Calculated properties

* pristine iridium (111) substrate, surface Ir atom (bonded to 9 Ir, and to 2 C of the adsorbate; 0.2 Å above the adsorbate-free surface's top heavy atom) beside intact adsorbed hexafluoroacetylacetone (enol), at a coverage of 0.98/nm²: r²SCAN ΔSCF on r²SCAN+rVV10 geometries (remark: its lab check passed, but had no case like this) Fermi-referenced Ir 4f7/2 XPS binding energy calibrated to a single measured peak 60.74 eV, Ir 4f7/2 chemical shift referenced to the substrate's own Ir 4f7/2 line -0.07 eV, initial-state Ir 4f7/2 chemical shift referenced to the substrate signal -0.31 eV, final-state contribution to the Ir 4f7/2 core-level shift relative to the substrate peak 0.24 eV